Computed values

crystal & space group & system & method & remark & result \\
\hline
Nb2WCo4Ag & Pmmm, orthorhombic & [100] axis strained by +3%, remaining dimensions unchanged & PET-OMat-S (machine-learned potential) & - & energy difference ΔE with respect to the unstrained lattice 8.986 meV/atom; uniaxial stress (+ tensile, − compressive) 6.718 GPa \\
Ti2W7 & P-3m1, trigonal & [1-100] axis strained by +3.6%, remaining dimensions unchanged & EAM (force field) & - & energy difference ΔE with respect to the unstrained lattice 24.92 meV/atom; uniaxial stress (+ tensile, − compressive) 13.08 GPa \\
PdPtCu2O4 & P2/m, monoclinic & uniaxial [001] strain of -3% & BEEF-vdW & doubtful & energy difference ΔE with respect to the unstrained lattice 8.132 meV/atom \\
Rh8Ge & I4/mmm, tetragonal & under biaxial strain of +3% in the (110) plane, other dimensions fixed & CHGNet 0.3.0 (machine-learned potential) & - & energy difference ΔE with respect to the unstrained lattice 35.15 meV/atom; ⟨σ∥⟩ (tension positive) 12.21 GPa \\
BaAg2GeSSe3 & Cm & -1.5% uniaxial strain along [100] & DFT-r2SCAN & - & energy difference ΔE with respect to the unstrained lattice 0.587 meV/atom; uniaxial stress (+ tensile, − compressive) -0.445 GPa \\
BaSr3Pt4Te4 & C2/m, monoclinic & uniaxial [010] strain of -1% & r2SCAN+D3(BJ)-ATM & - & energy difference ΔE with respect to the unstrained lattice 0.689 meV/atom; uniaxial stress (+ tensile, − compressive) -0.867 GPa \\
BaAuSn3 & I4mm, tetragonal & (001) biaxial strain, ε = -1% & MACE-MPA-0 (machine-learned potential) & - & energy difference ΔE with respect to the unstrained lattice 0.787 meV/atom; ⟨σ∥⟩ (tension positive) -0.432 GPa \\
UBi2O6 & P-3m1, trigonal & (0001) biaxial strain, ε = +1% & DFT-PBEsol & - & energy difference ΔE with respect to the unstrained lattice 2.047 meV/atom; ⟨σ∥⟩ (tension positive) 2.398 GPa \\